Calculated properties

* In3GaNAs3 (Pmm2): r2SCAN minimum optical phonon frequency ω_min at the Γ point (imaginary modes negative) -65.79 cm⁻¹
* GeSnS2Se2, sheet, on the lattice of ZrSnS2Se2: PBE minimum optical phonon frequency ω_min at the Γ point (imaginary modes negative) 71.61 cm⁻¹
* cobalt antimony sulfide (P2_13): PW91 minimum optical phonon frequency ω_min at the Γ point (imaginary modes negative) 114.0 cm⁻¹
* Cu2ZnTiS4 (I-42m): PET-OMAD-S (machine-learned potential) minimum optical phonon frequency ω_min at the Γ point (imaginary modes negative) 68.71 cm⁻¹
* Cd2Zn6S5Se3 (P3m1): Stillinger-Weber (force field) minimum optical phonon frequency ω_min at the Γ point (imaginary modes negative) 30.13 cm⁻¹
* Sb2TiAlO6 (Pmm2): PET-OMat-S (machine-learned potential) minimum optical phonon frequency ω_min at the Γ point (imaginary modes negative) -103.8 cm⁻¹
* ScBSe3 (I-4m2): PET-MAD-S 1.6 (machine-learned potential) minimum optical phonon frequency ω_min at the Γ point (imaginary modes negative) 42.27 cm⁻¹
* Zn2SeTe (P3m1), under 8 GPa pressure: PBEsol minimum optical phonon frequency ω_min at the Γ point (imaginary modes negative) 32.86 cm⁻¹
* Ga7PAs6 (R3): PET-MAD-S 1.6 (machine-learned potential) minimum optical phonon frequency ω_min at the Γ point (imaginary modes negative) 84.07 cm⁻¹
* Ti2WMoAl12 (I4/mmm): PET-MAD-S 1.6 (machine-learned potential) minimum optical phonon frequency ω_min at the Γ point (imaginary modes negative) 91.03 cm⁻¹
* CoPt2NiSi4 (Pm): SevenNet-l3i5 (machine-learned potential) minimum optical phonon frequency ω_min at the Γ point (imaginary modes negative) 69.05 cm⁻¹
* AlB5N4P2 (Amm2): MACE-MPA-0+D3(BJ) (machine-learned potential) minimum optical phonon frequency ω_min at the Γ point (imaginary modes negative) -187.8 cm⁻¹
* In2SeS (P3m1): PBE+D3(BJ) minimum optical phonon frequency ω_min at the Γ point (imaginary modes negative) 20.89 cm⁻¹
* FeRuP (Amm2): MACE-MPA-0 (machine-learned potential) minimum optical phonon frequency ω_min at the Γ point (imaginary modes negative) 91.09 cm⁻¹
* Al2S3 (R-3c), +2% biaxial strain in the (0001) plane: SevenNet-l3i5 (machine-learned potential) minimum optical phonon frequency ω_min at the Γ point (imaginary modes negative) 160.1 cm⁻¹
* KNaAl2Te4 (I422), -3% uniaxial strain along [001]: PET-OMAD-S (machine-learned potential) minimum optical phonon frequency ω_min at the Γ point (imaginary modes negative) 49.42 cm⁻¹